Calculated properties

r2SCAN predicts that Ba2Au4Ge3As in P-4m2 has a g(E$_{F}$) of 0.44 per eV per atom. r²SCAN+rVV10 predicts that Rb4IrSbCl12 in P4/mmm has a g(E$_{F}$) of 0.23 per eV per atom.